Calculated properties

| Compound | Space group | Theory | Average Bader charge of N [e] | Average Bader charge of H [e] | Average Bader charge of Cu [e] | Average Bader charge of C [e] | Average Bader charge of O [e] |
|---|---|---|---|---|---|---|---|
| C28H22CuN4O6 | P-1 | r²SCAN+rVV10 | -1.32 | 0.09 | 1.22 | 0.33 | -1.19 |